Simulation summary

According to PBE0, MgAgCl3 (P21/m) (remark: doubtful: it includes the strain energy of another functional's geometry) has an energy relative to the R3̄ phase of 7.33 meV per atom.